Simulation summary

Compound; Space group; Case; Functional; Remark; Result
amorphous Ta2O5 with 4.7 OH groups/nm²; -; "surface Ta atom (bonded to 5 O, and to Br of the adsorbate; 1.9 Å below the adsorbate-free surface's top heavy atom) beside reacted HBr (split into Br (on Ta) and H (on O)), coverage 0.79 per nm²"; r2SCAN+rVV10; "one small patch, and a learned potential made the glass; the surface is metastable, as it has a lower form; other products may be lower"; "shortest bond length Ta-O 1.90 Å; longest bond length Ta-O 2.09 Å; bond length Ta-Br (to the adsorbate) 2.70 Å"
amorphous InGaZnO_x (In/Ga/Zn molar ratio 2/2/1); -; O atom (neighbours Ga at 1.85 Å (which has 4 O), Ga at 1.99 Å (6 O), In at 2.07 Å (6 O)), defect-free, quenched sample 7, rearranged to a lower form, 1 eV broadening, energy scale calibrated to ZnO's measured peak; r2SCAN with half a core hole; "not checked against measurements; a learned potential made the glass"; "peak cross-section of the O K-edge absorption (1st of 4 peaks) 0.97 Mb; peak cross-section of the O K-edge absorption (2nd of 4 peaks) 0.91 Mb; peak cross-section of the O K-edge absorption (3rd of 4 peaks) 0.86 Mb; peak cross-section of the O K-edge absorption (4th of 4 peaks) 0.47 Mb"
single Au adatom at a triangular-microfacet step edge (B step) on the (111) face of Pd; -; -; transition-state theory on PBEsol; "the same calculation in r2SCAN+rVV10 missed its lab check on barriers; the program warned about an electronic state; only a scale, as the barrier is under 3 kT"; "rate per path of hopping on the terrace (250 °C) 8.4e+10 s⁻¹; rate per path of hopping on the terrace (400 °C) 1.5e+11 s⁻¹"
cubic HfN (hafnium(III) nitride); Fm-3m, cubic; C replacing N at the metal-centered coherent twin boundary (cations on the twin plane), (111),; PBEsol on r2SCAN geometries; "not checked against measurements; the reference site may not be converged"; "segregation energy (on the site nearest the fault plane, negative if bound) 0.103 eV; segregation energy (on the lowest site near the fault, negative if bound) -0.031 eV"
amorphous In-Ga-O with In:Ga = 2:1; -; "O atom (of a hydroxyl; neighbours In at 2.16 Å (which has 5 O), In at 2.21 Å (6 O); H at 0.971 Å; 0.97 Å from the defect) at interstitial H (charge -1; as a hydroxyl; nearest metals In at 2.8 Å, In at 2.9 Å, Ga at 2.9 Å, In at 3.0 Å and In at 3.1 Å)"; HSE06 ΔSCF on r2SCAN geometries; "a learned potential made the glass; metals trap two of the electrons, and in HSE06 such forms are almost never as stable as charge +1; includes a lasting rearrangement of the glass; without the cell's charged background, about 0.2 eV higher per unit of positive charge"; core-level O 1s binding-energy shift (relative to its element's mean in the defect-free film) 1.39 eV
O vacancy in the interfacial region of orthorhombic HfO2(100) on amorphous SiO2; -; 3.3 Å into the amorphous SiO2 from interface 2, at a site bonded to 2 Si; HSE06; "one site in one model; a metastable level; this method missed its lab check; includes rebonding"; "vertical level above valence band of orthorhombic HfO2 (charge +2 to +1) 5.10 eV; relaxation energy after the vertical transition (charge +2 to +1) 2.88 eV; mass-weighted displacement ΔQ between the charge states (+2/+1) 11.5 amu^½ Å"
pristine monoclinic ZrO2(-111); -; "surface Zr atom (bonded to 6 O, and to Cl of the adsorbate; 1.1 Å below the adsorbate-free surface's top heavy atom; one of 2 alike) beside intact adsorbed TaCl5, coverage 0.75 per nm²"; PBEsol ΔSCF on r2SCAN+rVV10 geometries; "its lab check passed, but had no case like this; less sure for a transition metal in a compound"; core-level Zr 3d5/2 binding-energy shift (relative to the substrate's own line) 0.05 eV
bare C54-TiSi2(001); -; "Br atom (bonded to Ti of the surface; one of 2 alike) of reacted Br2 (split into 2 × Br (on Ti)), coverage 0.64 per nm²"; r2SCAN on r2SCAN+rVV10 geometries; "the thin slab distorts; the surface is metastable, as it has a lower form; other products may be lower"; "Bader charge of Br (ground state) -0.59 e; Bader charge of Br (with the core hole, counting its charge) 0.01 e; adsorbate's gain of Bader electrons with the core hole (which overstates the charge transfer) 0.44"
Si (elemental silicon); -; substitutional Au adjacent to substitutional Ga, net spin 2 μB at charge 0 and 1 μB at charge -1; HISS; "the spin is unsure; such values missed their lab check"; "emission width at 0 K (electron capture at charge 0) 0.12 eV; emission width at 0 K (hole capture at charge -1) 0.12 eV"
hexagonal boron nitride; -; Be-for-B substitution adjacent to a Si-for-B substitution, at the measured lattice, charge 0; r2SCAN; such values missed their lab check, which had only other elements; "initial-state B 1s binding-energy shift from the perfect crystal (one atom 2.3 Å from the defect's centre, the lower in value of 2 sorts there) -0.49 eV; initial-state B 1s binding-energy shift from the perfect crystal (one atom 2.3 Å from the defect's centre, the higher in value of 2 sorts there) -0.37 eV; initial-state B 1s binding-energy shift from the perfect crystal (one atom 2.8 Å from the defect's centre) 1.00 eV; initial-state B 1s binding-energy shift from the perfect crystal (one atom 3.3 Å from the defect's centre) -0.63 eV; initial-state B 1s binding-energy shift from the perfect crystal (one atom 3.4 Å from the defect's centre, the 3rd highest in value of 3 sorts there) -0.72 eV; initial-state B 1s binding-energy shift from the perfect crystal (mean over 2 atoms 3.4 Å from the defect's centre, the 2nd highest in value of 3 sorts there) 0.21 eV"
N on O's site with added H near the interface of amorphous HfO2 on amorphous InGa3Zn2O8; -; 2.3 Å into the amorphous InGa3Zn2O8 from interface 1; TASK; "one site in one model; a metastable level in HSE06; the glass itself may hold the carrier; the same calculation in HSE06 missed its lab check"; "transition level above valence band of amorphous InGa3Zn2O8 (+2/+1) 0.94 eV; transition level above valence band of amorphous InGa3Zn2O8 (+1/0) 0.41 eV"
the reaction Sc(N(CH3)2)3* → Sc(CH3NCH2)(N(CH3)2)2* + H* on Al/Sc-terminated Al3Sc(111) precovered with 6.9 CH3 per nm²; -; 2.03 nm² cell; harmonic transition-state theory on rev-vdW-DF2; "this method missed its lab check on clean surfaces' barriers; may be too fast, as any rise to the separated fragments isn't counted"; "log10 of the forward rate constant in s⁻¹ (200 °C) 0.7; log10 of the forward rate constant in s⁻¹ (300 °C) 2.9; log10 of the forward rate constant in s⁻¹ (400 °C) 4.4; log10 of the reaction probability per collision from the gas (300 °C, if the layer doesn't block it) -4.7"
clean GaAs(110) surface; -; "reaction Ga(CH3)3(g) → Ga(CH3)2* + CH3* (dissociative adsorption; Ga(CH3)2 goes to the As atom and CH3 to the In atom) at two bonded surface atoms (bare In and bare As), 1.35 nm² cell"; ωB97M-V//r2SCAN+rVV10; not checked against measurements; reaction energy (from the separated reactants to the product) -1.26 eV
cubic NbN (niobium(III) nitride); Fm-3m, cubic; in shear on (111) along [-1-12], other stresses relaxed; r2SCAN; in r2SCAN the structure is unstable, or nearly so, even before it's strained; "distance between the Nb-N neighbours that the load stretches most (at 33.2% shear strain) 2.549 Å; distance between the Nb-N neighbours that the load stretches most (at 35% shear strain) 2.580 Å"
Ir(111) with 0.25 ML of O in fcc hollows, (2×2); -; band of the antisymmetric C-H stretch of CH3 bonded to C (2 modes per cell) at the reacting site after the step Ru(EtCp)2 → C14H17Ru* + H* (Ru(EtCp)2 dissociates at a C-H bond of an ethyl's CH3), 1.0 nm² cell; r2SCAN+rVV10; "such values missed their lab check in r2SCAN+rVV10; the product may have lower forms"; "harmonic wavenumber of the band's lowest mode 3081 cm-1; harmonic wavenumber of the band's highest mode 3102 cm-1"
H-covered diamond (110) surface; -; reaction H(g) + H* → H2(g) (abstraction by a radical) at a surface C atom, 1.07 nm² cell; ωB97M-V//r2SCAN+rVV10 with a CCSD(T) cluster correction; r2SCAN+rVV10 missed its lab check on barriers; "activation barrier (from the adsorbed state) 0.19 eV; transition-state energy (relative to the separated reactants) 0.25 eV; reverse barrier (from the adsorbed products) 0.58 eV; overall barrier (largest rise from any state to a later one, desorption included) 0.25 eV"
perovskite BaZrO3 with 1 Zr replaced by Al and 1 O by F in a supercell of 8 formula units; -; lowest arrangement found, stress-free, space group P4, pseudocubic axes a ≤ b ≤ c; PBEsol on r2SCAN+rVV10 geometries; "not checked against measurements; its symmetry isn't settled"; "mean Born effective charge of Al along a 3.83 e; mean Born effective charge of Al along b 3.83 e; mean Born effective charge of Al along c 3.23 e; mean Born effective charge of O along a -2.87 e; mean Born effective charge of O along b -2.87 e; mean Born effective charge of O along c -2.79 e"
bare Ru(0001); -; C atom (bonded to 2 H, C and Si) of intact adsorbed Si(nPr)(OMe)3, coverage 0.63 per nm²; PBEsol ΔSCF on r2SCAN+rVV10 geometries; not checked against measurements; core-level C 1s binding-energy shift (relative to C bonded to 2 H, C and Si in gaseous Si(nPr)(OMe)3, after adding the adsorbate-free surface's work function) -0.45 eV
a Si vacancy near the interface of nitrided SiO2 on the polar faces of 4H-SiC; -; 5.8 Å into the 4H-SiC from interface 1, the Si face, (0001), of 4H-SiC against nitrided SiO2, at a site bonded to 4 C; TASK; "one site in one model; the defect moves or rebonds away from this site; includes a wider rearrangement of the stack; the same calculation in HSE06 missed its lab check"; "transition level above valence band of 4H-SiC (+2/+1) 1.10 eV; transition level above valence band of 4H-SiC (+1/0) 1.74 eV"
amorphous SiO2 with 4.1 OH/nm²; -; "band of the O-C stretch of CH3 bonded to O (mixed with the Si-O stretch of O bonded to C and Si; 3 modes per cell) at the reacting site after the step O-H* + Si(nPr)(OMe)3 → O-Si(OMe)3* + C3H8, 1.5 nm² cell"; rev-vdW-DF2; "one small patch, and a learned potential made the glass; the product may have lower forms"; mean length of the stretching bonds 1.442 Å
amorphous Ga2O3 (a-Ga2O3); -; Ga atom (bonded to 5 O at 1.85 to 2.00 Å), defect-free, quenched sample 8; LAK on r2SCAN geometries; "such values missed their lab check; a learned potential made the glass"; quadrupole coupling C_Q of ⁷¹Ga -7.5 MHz
amorphous Ga-Zn-O with Ga:Zn = 1:2; -; "O atom (bonded to 4 Zn; 2.69 Å from the defect) at interstitial H (charge -1; as a hydroxyl; nearest metals Zn at 2.4 Å, Zn at 2.5 Å, Zn at 2.6 Å, Zn at 2.6 Å and Ga at 3.2 Å)"; r2SCAN; "not checked against measurements; a learned potential made the glass; metals trap two of the electrons, and in HSE06 such forms are almost never as stable as charge +1; includes a lasting rearrangement of the glass; without the cell's charged background, about 0.2 eV higher per unit of positive charge; with the core hole its sign may differ"; "initial-state O 1s binding-energy shift (relative to its element's mean in the defect-free film) 0.23 eV; initial-state O 1s binding-energy shift (relative to the same atom without the defect) -0.21 eV"
reaction RhCp(CO)2* → Rh(cyclo[CCHCHCHCH])(CO)2* + H* on Rh(211) precovered with 7.9 O per nm²; -; 1.78 nm² cell; r2SCAN+rVV10//rev-vdW-DF2; "the same calculation in rev-vdW-DF2 missed its lab check on clean surfaces' barriers; the layer rearranges into a higher form than its reference, and a lower one may exist; an adsorbate's ring lies on the surface, and has nearly left its metal; the slab's lower magnetic state isn't used"; activation barrier from the adsorbed reactant 0.90 eV
gas-phase dissociative electron attachment e⁻ + LaCp2(SH) → LaCp2⁻ + SH; -; -; ωB97M-V//ωB97X-D3(BJ); "not checked against measurements; a ground state's spin is unsure; spin-contaminated"; thermochemical threshold energy at 0 K 3.76 eV